{"formula": "Y2SnGe", "sg": "Amm2", "case": "1/1 SL", "xc": "PBEsol", "E_form [eV/atom]": -0.88}